At the HSE06 on r2SCAN geometries level, an O atom (bonded to 4 In; 3.43 Å from the defect) at an O vacancy holding one H (charge +1; as H on metal; the missing O was bonded to 3 In; nearest metals In at 1.6 Å, In at 2.2 Å, In at 2.4 Å, In at 3.1 Å and In at 3.8 Å) in amorphous In₂O₃ (remark: such values missed their lab check; a learned potential made the glass; includes a lasting rearrangement of the glass; the sign means little, as η is near 1) shows a ¹⁷O C_Q of 1.95 MHz.
According to r2SCAN-D4/SMD//B3LYP-D4, the reaction of the Ga₂O₃ model cluster Ga(OH)₂(H₂O)-OGa(OH)₂(H₂O) with two molecules of HF in water that breaks the Ga–O bond (via initial addition of the incoming ligand to the metal, 1 M etchant as a preformed complex, 3 added explicit waters) (remark: this method missed its lab check; includes the metal's uptake of water; the metal may hold too few waters; forms with a further bridge, which can be much lower, were left out) has a ΔG(separated reactants → reactant complex) at 25 °C of -31.2 kJ mol⁻¹, a G(TS1) − G(separated reactants) for Ga–F formation at 25 °C of -6.6 kJ mol⁻¹, a G_rel of the 1st intermediate (intact bond, new metal-bound group other than H2O, T = 25 °C, referenced to separated reactants) of -49.5 kJ mol⁻¹, a ΔG_TS2 relative to the free reactants (Ga-F bond forming, T = 25 °C) of -20.8 kJ mol⁻¹, a Gibbs energy of the 2nd intermediate with respect to the infinitely separated reactants at 25 °C (bond retained, new group other than water coordinated to the metal) of -74.3 kJ mol⁻¹ and a relative Gibbs energy of TS3 (Ga-O scission, 25 °C, separated reactants = 0) of -33.3 kJ mol⁻¹.
According to r2SCAN+rVV10, polar orthorhombic Hf₀.₅Zr₀.₅O₂ containing Si on 3.12% of cation sites and uncompensated V_O on 3.12% of O sites (σ = 0, Zr₁₆Hf₁₅SiO₆₂ SQS (one configuration), monodomain, direction 1 = longest axis, direction 3 = +P defined from the fluorite structure) (remark: not checked against measurements) has a stiffness coefficient C11 of 359 GPa, a stiffness coefficient C22 of 360 GPa, a stiffness coefficient C33 of 367 GPa, a stiffness coefficient C23 of 118 GPa, a stiffness coefficient C13 of 105 GPa and a stiffness coefficient C12 of 128 GPa.
At the RPBE level, Re migration by the vacancy mechanism in Mo [Im-3m] (path: the lowest for long-range travel, on Mo's site, paired with a vacancy of Mo) (remark: a rival form or path lies close; the same calculation in PBEsol missed its lab check) shows a migration volume (positive if pressure raises the barrier) of 0.3 Å³, a rate of change of the diffusion barrier with equibiaxial tensile strain in the (110) plane, lowest value over orientations of -26 meV/%, a strain derivative of the migration barrier for biaxial strain in the (110) plane (tensile positive), maximum over orientations of 16 meV/% and a strain coefficient of the migration energy under uniaxial tension along [100] of -2 meV/%.
At the HSE06 on r2SCAN+rVV10 geometries level, wurtzite AlN with Sc on 8.33% of the cation sites ((0001) film at +3% biaxial strain, one quasi-random Al44Sc4N48 cell, lowest unconstrained path found for polarization reversal in 48 formula units) shows a calculated bandgap (at the transition state) of 4.5 eV.
According to rev-vdW-DF2//r2SCAN+rVV10, the reaction Ru(EtCp)2 → C14H17Ru* + H* (by C-H scission; Ru(EtCp)2 = bis(ethylcyclopentadienyl)ruthenium) at a full inhibitor layer of diethyl sulfide (bound by Et2S → C4H9S* + ½ H2; 2.7 per nm²) on Cu(111) (clean surface) (simulation cell cross-section 1.48 nm²) (remark: not checked against measurements; the inhibitors move aside, over an unknown barrier) has a reaction energy from the separated reactants to the adsorbed products of 0.76 eV.
According to HSE06 ΔSCF on r2SCAN+rVV10 geometries, a C atom (bonded to 3 H and C) of intact adsorbed EtSH on a-Al₂O₃ functionalized with OH at 7.2 groups/nm² (surface concentration Γ = 0.90 nm⁻²) (remark: its lab check passed, but had no case like this; one small patch, and a learned potential made the glass; the surface is metastable, as it has a lower form) has a C 1s core-electron binding energy (CEBE) from the adsorbate-free substrate's vacuum level on a scale anchored to one measured line of 290.28 eV.
According to CCSD(T)//ωB97X-D3(BJ), the gas-phase ion-pair dissociation e⁻ + HfH₂Cl → HfH₂⁺ + Cl⁻ + e⁻ (remark: not checked against measurements) has a 0 K thermochemical threshold energy of 8.94 eV.